Simulation summary

LiSi₁₁B₆ (P-1, No. 2) | r²SCAN | attenuation length at a wavelength of 30.4 nm from time-dependent DFT 192.2 nm | attenuation length at a wavelength of 58.4 nm from time-dependent DFT 32.9 nm | 30.4 nm reflectivity calculated with time-dependent DFT 0.25 % | 58.4 nm reflectivity calculated with time-dependent DFT 6.2 %
Mo₆ReIr (Pm-3, No. 200) | r²SCAN | attenuation length at a wavelength of 30.4 nm from time-dependent DFT 7.0 nm | attenuation length at a wavelength of 58.4 nm from time-dependent DFT 4.6 nm | 30.4 nm reflectivity calculated with time-dependent DFT 2.88 % | 58.4 nm reflectivity calculated with time-dependent DFT 40.0 %
RuAs (P6₃/mmc, No. 194) | r²SCAN | attenuation length at a wavelength of 30.4 nm from time-dependent DFT 25.1 nm | attenuation length at a wavelength of 58.4 nm from time-dependent DFT 7.6 nm | 30.4 nm reflectivity calculated with time-dependent DFT 0.58 % | 58.4 nm reflectivity calculated with time-dependent DFT 26.0 %
Ti8C3N2 (C2/m) | r²SCAN | attenuation length at a wavelength of 30.4 nm from time-dependent DFT 10.2 nm | attenuation length at a wavelength of 58.4 nm from time-dependent DFT 9.6 nm | 30.4 nm reflectivity calculated with time-dependent DFT 1.42 % | 58.4 nm reflectivity calculated with time-dependent DFT 11.7 %
RePtBe₄ (F-43m, No. 216) | r²SCAN | attenuation length at a wavelength of 30.4 nm from time-dependent DFT 22.8 nm | attenuation length at a wavelength of 58.4 nm from time-dependent DFT 9.3 nm | 30.4 nm reflectivity calculated with time-dependent DFT 0.76 % | 58.4 nm reflectivity calculated with time-dependent DFT 18.1 %
MoRe₃B₄ (P3m1, No. 156) | r²SCAN | attenuation length at a wavelength of 30.4 nm from time-dependent DFT 20.6 nm | attenuation length at a wavelength of 58.4 nm from time-dependent DFT 5.2 nm | 30.4 nm reflectivity calculated with time-dependent DFT 0.68 % | 58.4 nm reflectivity calculated with time-dependent DFT 43.5 %
Re6RuOs (P-3m1) | r²SCAN | attenuation length at a wavelength of 30.4 nm from time-dependent DFT 33.7 nm | attenuation length at a wavelength of 58.4 nm from time-dependent DFT 3.9 nm | 30.4 nm reflectivity calculated with time-dependent DFT 0.38 % | 58.4 nm reflectivity calculated with time-dependent DFT 48.0 %
LiAlSiS4 (Pc) | r²SCAN | attenuation length at a wavelength of 30.4 nm from time-dependent DFT 398.0 nm | attenuation length at a wavelength of 58.4 nm from time-dependent DFT 22.5 nm | 30.4 nm reflectivity calculated with time-dependent DFT 0.19 % | 58.4 nm reflectivity calculated with time-dependent DFT 8.1 % | α⁻¹(30.4 nm)/α⁻¹(58.4 nm) 17.7
AlSi (P-1, No. 2) | r²SCAN | attenuation length at a wavelength of 30.4 nm from time-dependent DFT 393.9 nm | attenuation length at a wavelength of 58.4 nm from time-dependent DFT 135.0 nm | 30.4 nm reflectivity calculated with time-dependent DFT 0.13 % | 58.4 nm reflectivity calculated with time-dependent DFT 3.3 %
RhIr₄ (Immm, No. 71) | r²SCAN | attenuation length at a wavelength of 30.4 nm from time-dependent DFT 13.5 nm | attenuation length at a wavelength of 58.4 nm from time-dependent DFT 3.5 nm | 30.4 nm reflectivity calculated with time-dependent DFT 2.53 % | 58.4 nm reflectivity calculated with time-dependent DFT 31.0 %